Simulation summary

We ran r2SCAN meta-GGA on double perovskite RuGdSr2O6 and found that its max. atomic moment is 6.82 μB, its μ0M is 0.00 T and its energetic preference for ferromagnetism over the lowest-lying alternative ordering is -34 meV per magnetic atom.

We ran r2SCAN meta-GGA on Cr2MnK2S6 (C2/m) (remark: the magnetic order is undecided) and found that its max. atomic moment is 3.17 μB, its μ0M is 0.44 T and its energetic preference for ferromagnetism over the lowest-lying alternative ordering is 0.0 meV per magnetic atom.

We ran r²SCAN+rVV10 on Co2Sc3Ge3 (Cmcm) and found that its max. atomic moment is 1.05 μB, its μ0M is 0.00 T, its modulus of the electron spin polarization P(EF) is 0.00 % and its energetic preference for ferromagnetism over the lowest-lying alternative ordering is -6 meV per magnetic atom.

We ran r²SCAN+U+rVV10 on Co8LiO16 (P-1) (remark: the magnetic order is undecided) and found that its max. atomic moment is 1.04 μB and its μ0M is 0.05 T.

When Sn3Pr5 (I4/mcm) is calculated with r2SCAN meta-GGA (remark: 4f moments left out; the magnetic order is undecided), the max. atomic moment is 0.33 μB, the μ0M is 0.15 T, the modulus of the electron spin polarization P(EF) is 44 % and the energetic preference for ferromagnetism over the lowest-lying alternative ordering is 16 meV per magnetic atom.

We ran r2SCAN meta-GGA on Co7Fe (Fm-3m) and found that its max. atomic moment is 2.93 μB, its μ0M is 2.06 T, its modulus of the electron spin polarization P(EF) is 59 % and its energetic preference for ferromagnetism over the lowest-lying alternative ordering is 161 meV per magnetic atom.

We ran r2SCAN meta-GGA on Sr2Ru3O8 (C2/m) and found that its max. atomic moment is 1.06 μB, its μ0M is 0.00 T and its energetic preference for ferromagnetism over the lowest-lying alternative ordering is -75 meV per magnetic atom.

We ran r²SCAN+U on manganotapiolite (Ta2MnO6) and found that its max. atomic moment is 4.20 μB, its μ0M is 0.00 T and its energetic preference for ferromagnetism over the lowest-lying alternative ordering is -5 meV per magnetic atom.

When VTlS2 (Amm2) is calculated with r2SCAN meta-GGA, the max. atomic moment is 0.98 μB, the μ0M is 0.00 T, the modulus of the electron spin polarization P(EF) is 0.00 % and the energetic preference for ferromagnetism over the lowest-lying alternative ordering is -53 meV per magnetic atom.

We ran r2SCAN meta-GGA on Ho3CrC3 (Cmcm) (remark: 4f moments left out) and found that its max. atomic moment is 0.05 μB, its μ0M is 0.05 T and its modulus of the electron spin polarization P(EF) is 30 %.

We ran r2SCAN meta-GGA on Cu4MnSe4 (I-42m) and found that its max. atomic moment is 3.75 μB, its μ0M is 0.21 T, its modulus of the electron spin polarization P(EF) is 52 % and its energetic preference for ferromagnetism over the lowest-lying alternative ordering is 23 meV per magnetic atom.

We ran r2SCAN meta-GGA on AuPd2 (Immm) (remark: the magnetic order is undecided) and found that its max. atomic moment is 0.21 μB, its μ0M is 0.11 T, its modulus of the electron spin polarization P(EF) is 55 % and its energetic preference for ferromagnetism over the lowest-lying alternative ordering is 3 meV per magnetic atom.

When Co5Mg2B4 (Pbam) is calculated with r2SCAN meta-GGA, the max. atomic moment is 1.11 μB, the μ0M is 0.40 T, the modulus of the electron spin polarization P(EF) is 46 % and the energetic preference for ferromagnetism over the lowest-lying alternative ordering is 18 meV per magnetic atom.

When CuP2O6 (C2/c) is calculated with r2SCAN meta-GGA (remark: the magnetic order is undecided), the max. atomic moment is 0.75 μB, the μ0M is 0.00 T and the energetic preference for ferromagnetism over the lowest-lying alternative ordering is 0.0 meV per magnetic atom.

We ran r²SCAN+U on Fe3Ga2P4O16 (P-1) (remark: the magnetic order is undecided) and found that its max. atomic moment is 3.40 μB, its μ0M is 0.16 T and its energetic preference for ferromagnetism over the lowest-lying alternative ordering is -3 meV per magnetic atom.

We ran r2SCAN meta-GGA on Al4Fe5 (I4/mmm) and found that its max. atomic moment is 2.82 μB, its μ0M is 1.25 T, its modulus of the electron spin polarization P(EF) is 39 % and its energetic preference for ferromagnetism over the lowest-lying alternative ordering is 118 meV per magnetic atom.

We ran r²SCAN+U on CoMgGe2O6 (C2/c) and found that its max. atomic moment is 2.61 μB, its μ0M is 0.00 T and its energetic preference for ferromagnetism over the lowest-lying alternative ordering is -2 meV per magnetic atom.

We ran r2SCAN meta-GGA on CoFe5Ge6 (P2/m) and found that its max. atomic moment is 2.39 μB, its μ0M is 0.00 T, its modulus of the electron spin polarization P(EF) is 0.00 % and its energetic preference for ferromagnetism over the lowest-lying alternative ordering is -29 meV per magnetic atom.

We ran r2SCAN meta-GGA on TaRuO4 (C2/m) (remark: the magnetic order is undecided) and found that its max. atomic moment is 0.60 μB, its μ0M is 0.00 T, its modulus of the electron spin polarization P(EF) is 0.00 % and its energetic preference for ferromagnetism over the lowest-lying alternative ordering is -2 meV per magnetic atom.

When CoBa3N3 (P63/m) is calculated with r2SCAN meta-GGA, the max. atomic moment is 1.99 μB, the μ0M is 0.00 T, the modulus of the electron spin polarization P(EF) is 0.00 % and the energetic preference for ferromagnetism over the lowest-lying alternative ordering is -57 meV per magnetic atom.

When Mn2FeGe (F-43m) is calculated with r2SCAN meta-GGA, the max. atomic moment is 3.26 μB, the μ0M is 0.00 T, the modulus of the electron spin polarization P(EF) is 0.00 % and the energetic preference for ferromagnetism over the lowest-lying alternative ordering is -149 meV per magnetic atom.

When MnIn2F6 (Imma) is calculated with HSE06+D3, the max. atomic moment is 4.25 μB, the μ0M is 0.00 T and the energetic preference for ferromagnetism over the lowest-lying alternative ordering is -7 meV per magnetic atom.

We ran r2SCAN meta-GGA on Co12Mn5Y2 (R3m) and found that its max. atomic moment is 3.52 μB, its μ0M is 1.67 T, its modulus of the electron spin polarization P(EF) is 52 % and its energetic preference for ferromagnetism over the lowest-lying alternative ordering is 11 meV per magnetic atom.

Experiment gives MnSi (P213) an ordered moment of 0.4 μB (cubic B20, for Mn, helimagnetic ordered state) and a saturation magnetisation of 0.205 T (B20, bulk). We ran optB86b-vdW on FeSi-type MnSi and found that its max. atomic moment is 0.96 μB, its μ0M is 0.49 T, its modulus of the electron spin polarization P(EF) is 48 % and its energetic preference for ferromagnetism over the lowest-lying alternative ordering is 24 meV per magnetic atom.